Calculated properties

Task: estimate the r2SCAN+U+rVV10 shifted to the HSE06 gap result for the cerium manganese indium chloride CeMnInCl$_{6}$ (P$\bar{3}$1c).
Answer: refractive index at long wavelengths 1.72, electronic permittivity 2.95, refractive index at 589 nm 1.74, birefringence at long wavelengths 0.017, birefringence at 589 nm 0.017 and Abbe number 43

Q: What does r²SCAN give for the 193Ir Mössbauer spectrum of Ca-La-Ir compound CaLaIr$_{4}$ (F$\bar{4}$3m)?
A: The quadrupole splitting (Ir) is -3.51 mm/s, the field gradient Vzz (Ir) is -22.7 ×10²¹ V/m² and the field gradient's asymmetry (Ir) is 0.00.

Task: estimate the r2SCAN+rVV10 with HSE06 band edges result for P4/nmm Bi2OS2(001) on P-4m2 AlInP2(001) [zincblende (100)].
Answer: valence offset (film less substrate) -0.64 eV and conduction offset (film less substrate) -2.16 eV

Q: What does r²SCAN give for YCu3(OH)6Cl3 (P-3m1) (at 300 K)?
A: The median speed (heat carriers along the best direction) is 2.3 km/s and the median lifetime (heat carriers along the best direction) is 3.6 ps.

Task: estimate the r²SCAN result for the 197Au Mössbauer spectrum of Ca2AuGa (Amm2).
Answer: quadrupole splitting (Au) -3.38 mm/s, field gradient Vzz (Au) -28.4 ×10²¹ V/m² and field gradient's asymmetry (Au) 0.87

Q: What does HSE06 give for B hopping between interstitial positions in hexagonal lanthanum oxide (triply positive)?
A: The migration barrier (within the (0 0 1) plane) is 1.17 eV.

Task: estimate the r2SCAN shifted to the HSE06 gap result for the actinium palladium oxide Ac$_{3}$PdO$_{6}$ (P$\bar{1}$).
Answer: direct absorption at 589 nm 12 per μm

Q: What does r2SCAN+rVV10 shifted to the HSE06 gap give for the lithium thallium rhenium chloride Li$_{2}$TlReCl$_{8}$ (P$\bar{1}$)?
A: The refractive index at 589 nm is 1.93.

Q: What does r²SCAN give for NiIr3B3 (R-3)?
A: The quadrupole coupling size (Ir) is 283 MHz and the highest NQR line (Ir) is 158 MHz.

Q: What does r²SCAN give for the strontium gold germanide SrAu$_{4}$Ge$_{3}$ (P4/mmm)?
A: The quadrupole coupling size (Au) is 128 MHz and the highest NQR line (Au) is 65.6 MHz.

Q: What does r2SCAN with HSE06 band edges give for Sn incorporated on the Bi sublattice (Sn$_\text{Bi}$) in YBi(PO$_{4}$)$_{2}$ (I$\bar{4}$m2) (growth conditions most conducive to defect formation) (remark: further charges may be stable)?
A: The formation energy with Fermi level at valence band top (charge 0) is 1.29 eV.

Q: What does r²SCAN give for the 193Ir Mössbauer spectrum of Sc-Ir-Ga compound Sc$_{3}$Ir$_{2}$Ga$_{4}$ (C2/m)?
A: The quadrupole splitting (Ir) is 4.38 mm/s, the field gradient Vzz (Ir) is 28.1 ×10²¹ V/m² and the field gradient's asymmetry (Ir) is 0.26.

Task: estimate the r²SCAN result for the gold tin arsenide AuSn$_{3}$As$_{2}$ (Immm).
Answer: field gradient Vzz (Au) -5.71 ×10²¹ V/m², field gradient's asymmetry (Au) 0.64, quadrupole coupling size (Au) 75.6 MHz and highest NQR line (Au) 40.3 MHz

Task: estimate the r²SCAN result for the Eu-Pt-In compound EuPt$_{4}$In (F$\bar{4}$3m).
Answer: field gradient Vzz (Pt) -27.0 ×10²¹ V/m² and field gradient's asymmetry (Pt) 0.00

Q: What does r2SCAN with HSE06 band edges give for Mn on Cu's site in Cu2GaAlSe4 (I-42m) (in the growth that favours it most) (remark: further charges may be stable)?
A: The formation energy with Fermi level at valence band top (charge +1) is -0.22 eV.

Task: estimate the r2SCAN with spin–orbit coupling result for the Mg-Hf-Co compound MgHf$_{2}$Co$_{3}$ (P4/mmm).
Answer: orbital moments (spins along c, Hf) -0.016 μB

Task: estimate the r2SCAN with spin–orbit coupling result for the lanthanum iron gold carbide La$_{2}$FeAuC (P4/mmm).
Answer: magnetic anisotropy constant 3.66 MJ/m³ and magnetic anisotropy energy 2.5 meV per magnetic atom

Task: estimate the r²SCAN result for NiPd5 (Cmmm).
Answer: resistivity times mean free path along worst axis 10.0 ×10⁻¹⁶ Ω m² and spin polarisation of current 32 %

Q: What does r2SCAN with spin–orbit coupling give for the tantalum palladium sulfide Ta$_{2}$PdS$_{6}$ (C2/m) (remark: The undoped crystal's own electrons and holes change the coefficient by 10 μV/K or more up to 10²⁰ per cm³ at 300 K, up to 10²⁰ at 600 K and up to 10²⁰ at 900 K, and the second set's often at heavier doping and lower temperature too. Those values, of which some even have their sign reversed, hang on the overlap, and on giving electrons and holes the same relaxation time. r2SCAN can close a real gap. HSE06 gives these bands a gap of 0.32 eV)?
A: The undoped Seebeck coefficient (second, 300 K) is -7 μV/K, the undoped Seebeck coefficient (second, 600 K) is 10 μV/K and the undoped Seebeck coefficient (second, 900 K) is 4 μV/K.

Task: estimate the r²SCAN result for Ca5Ge2P (I4/mcm).
Answer: electrons per atom (filled shells, Ge 4s) 1.6, band centre from the valence band top (filled shells, Ge 4s) -8.02 eV, electrons per atom (filled shells, Ge 4p) 4.1, band centre from the valence band top (filled shells, Ge 4p) -1.72 eV, electrons per atom (filled shells, P 3p) 4.9 and band centre from the valence band top (filled shells, P 3p) -2.40 eV

Task: estimate the r2SCAN with spin–orbit coupling result for MnSe$_{2}$O$_{5}$ (Pbcn).
Answer: orbital moments (spins along a, Mn) 0.002 μB and orbital moments (spins along c, Mn) 0.002 μB

Task: estimate the r²SCAN result for the 189Os Mössbauer spectrum of Sm-Os compound Sm$_{3}$Os (Pnma).
Answer: quadrupole coupling (Os) 10.08 mm/s, field gradient Vzz (Os) 14.2 ×10²¹ V/m² and field gradient's asymmetry (Os) 0.28

Q: What does r2SCAN+rVV10 give for the 197Au Mössbauer spectrum of barium gold phosphide Ba$_{5}$AuP (P2$_{1}$/m)?
A: The quadrupole splitting (Au) is -1.58 mm/s, the field gradient Vzz (Au) is -14.8 ×10²¹ V/m² and the field gradient's asymmetry (Au) is 0.24.

Task: estimate the r2SCAN with spin–orbit coupling result for electrons in lanthanum copper silicide LaCuSi (P6$_{3}$/mmc) (remark: The undoped crystal's own electrons and holes change the coefficient by 10 μV/K or more up to 10²¹ per cm³ at 300 K, up to 10²¹ at 600 K and up to 10²¹ at 900 K, and the second set's often at heavier doping and lower temperature too. Those values hang on the overlap, and on giving electrons and holes the same relaxation time. r2SCAN can close a real gap. HSE06 gives these bands no gap).
Answer: Seebeck coefficient at 900 K (doping 1e+18 per cm³) -16 μV/K, Seebeck coefficient at 900 K (doping 1e+19 per cm³) -16 μV/K and Seebeck coefficient at 900 K (doping 1e+20 per cm³) -17 μV/K

Task: estimate the r²SCAN result for the Sr-Au-Zn compound SrAu$_{2}$Zn$_{9}$ (I4$_{1}$/amd).
Answer: field gradient Vzz (Au) 14.2 ×10²¹ V/m², field gradient's asymmetry (Au) 0.24, quadrupole coupling size (Au) 188 MHz and highest NQR line (Au) 95.1 MHz

Task: estimate the r²SCAN result for the Pt-Ga compound PtGa (Pnma).
Answer: field gradient Vzz (Pt) -35.1 ×10²¹ V/m² and field gradient's asymmetry (Pt) 0.06

Task: estimate the PBE0 result for a vacancy of Al next to interstitial H in rhombohedral LaAlO3 (R-3c) (remark: the host may rearrange around v_Al–H_i(+2); the host may rearrange around v_Al–H_i(+1); a level of v_Al–H_i may be missing).
Answer: transition level above valence band (+2/+1) 1.03 eV

Task: estimate the r2SCAN+rVV10 result for the magnesium cadmium telluride MgCd$_{2}$Te$_{3}$ (Cc).
Answer: rms displacement along one axis at 0 K (Mg) 0.064 Å, rms displacement along one axis at 0 K (Cd) 0.049 Å and rms displacement along one axis at 0 K (Te) 0.043 Å

Task: estimate the r²SCAN result for the ruthenium aluminum germanide Ru$_{4}$AlGe$_{3}$ (P4/mmm).
Answer: least unscreened plasma energy over polarisations 5.35 eV, lowest plasmon 22.77 eV and width of hyperbolic range 0.00 eV

Q: What does GW (G₀W₀@r2SCAN) give for Cu$_{2}$HgSiSe$_{4}$ (Pmn2$_{1}$)?
A: The calculated least direct gap is 0.91 eV, the calculated band gap with spin-orbit coupling is 0.89 eV and the calculated least direct gap with spin-orbit coupling is 0.89 eV.

Q: What does r2SCAN with spin–orbit coupling give for the Y-Mn-Fe compound Y$_{3}$MnFe$_{8}$ (R3m)?
A: The orbital moments (spins along c, Mn) is 0.001 μB and the orbital moments (spins along a, Mn) is 0.003 μB.

Task: estimate the r²SCAN result for the Ni-Pt-Au compound NiPtAu$_{2}$ (P4mm).
Answer: field gradient Vzz (Pt) 1.33 ×10²¹ V/m² and field gradient's asymmetry (Pt) 0.00